| Compound | Space group | Case | Functional | Result |
|---|---|---|---|---|
| O8 S1 Se1 Te2 | Cm, no. 8 | -0.5% uniaxial strain along [010] | r²SCAN | electron effective mass m* 0.60 m₀ |
| Nb1 O4 Tl3 | I$\bar{4}$2m, no. 121 | - | DD-r²SCANH | calculated minimum direct band gap 3.754 eV |
| As1 Cs1 P2 Zn4 | P4/mmm, no. 123 | - | PBEsol | elastic tensor component C$_{44}$ 21.72 GPa; Voigt-Reuss-Hill Poisson ratio ν$_{VRH}$ 0.242; polycrystalline longitudinal sound velocity 3.825 km s⁻¹; v$_{t}$ (polycrystal) 2.230 km s⁻¹; Debye temperature from elastic constants 265.2 K |
| Ba3 Bi4 Cu2 Mg2 | P$\bar{3}$m1, no. 164 | - | vdW-DF3-opt2 | Voigt–Reuss–Hill shear modulus 24.31 GPa; isotropic Young's modulus in the Voigt–Reuss–Hill (VRH) scheme 60.30 GPa; elastic tensor component C$_{11}$ 74.81 GPa; elastic tensor component C$_{12}$ 26.23 GPa; elastic tensor component C$_{13}$ 22.48 GPa; elastic tensor component C$_{33}$ 59.36 GPa |